Simulation summary

GaAl2PAs2 (P3m1), (11-20) surface, 4.0 Å film by LDA -> calculated lowest direct band-gap energy E_dir 1.957 eV
(010)-oriented Ga2AsP surface (Cm, no. 8), slab thickness = 5.9 Å by HSE06@PBE -> calculated lowest direct band-gap energy E_dir 2.033 eV; vs experiment: GaP0.5As0.5 (alloy, F-43m): smallest direct gap = 2.04 eV (polycrystal, 1e+17 carriers per cm³, 300 K, electroreflectance)
(11-20)-oriented MgZnSSe surface (P3m1, no. 156), slab thickness = 6.1 Å by RPBE+D3 -> calculated lowest direct band-gap energy E_dir 2.775 eV
In2Ga2AlAs5 (R3m), (11-20) surface, 8.4 Å film by r²SCAN -> calculated lowest direct band-gap energy E_dir 1.407 eV